Calculations on La3Mg7Cu4 in C2/m with DFT (r2SCAN) yield a stiffness matrix element C11 of 70.0 GPa, a stiffness matrix element C12 of 49.3 GPa, a stiffness matrix element C13 of 29.7 GPa, a stiffness matrix element C22 of 66.8 GPa, a stiffness matrix element C23 of 43.7 GPa and a stiffness matrix element C33 of 67.0 GPa.
Calculations on IrAu3Zn6 in P21/m with DFT (r2SCAN) yield a bare plasma frequency ωpl of 5.28 eV, a vF,rms of 8.01 ×10⁵ m/s, a ρ·λ of 15.0 ×10⁻¹⁶ Ω m², a plasma frequency along the direction where it is lowest of 4.22 eV, a plasma frequency along the direction where it is highest of 5.78 eV and a ρ0λ along the best axis of 13.1 ×10⁻¹⁶ Ω m².